At the r²SCAN shifted to the HSE06 gap level, Ta2Zn4O9 in #60 shows a refractive index n (λ → ∞) of 2.04, an optical permittivity ε_opt of 4.16, a real refractive index (589 nm) of 2.08, a birefringence Δn at long wavelengths of 0.058, a birefringence at a wavelength of 589 nm of 0.063 and an Abbe number Vd of 38.
According to r2SCAN, Zn2Au2Ag3 in #71 has an average Bader volume of Ag of 17.0 Å3, an average Bader volume of Au of 19.6 Å3 and an average Bader volume of Zn of 13.3 Å3.
At the r²SCAN+U level, Fe3O2F4 in P1 shows an energy above the convex hull of 54 meV per atom and a mass density of 4.47 g/cm^3.
According to r2SCAN, Sr3ScIn12 in P4/mmm has an E_f of -0.38 eV atom⁻¹.
At the HSE06 level, Ta3ScMg2N6 in #12 shows a calculated energy gap of 0.00 eV.
According to r2SCAN, MgBa3Si2 in #72 has a splitting of the top two valence bands of 0.09 eV.
At the r2SCAN level, Sn2PtZr6 in #189 shows a number of electrons in occupied 4d states per Zr atom of 3.1, a Zr 4d-band center vs. EF (occupied states) of -1.54 eV, a number of electrons in occupied 5d states per Pt atom of 8.7, a Pt 5d-band center vs. EF (occupied states) of -4.36 eV, a number of electrons in occupied 5s states per Sn atom of 1.3 and a Sn 5s-band center vs. EF (occupied states) of -7.80 eV.
At the r²SCAN+rVV10 level, NaGeCl3 in #14 shows an electron m* (∥ b) of 0.29 m_e, an electron effective mass along a direction 9° from [100] of 3.0 m_e and a me* at 9° from the ab-plane normal of 16 m_e.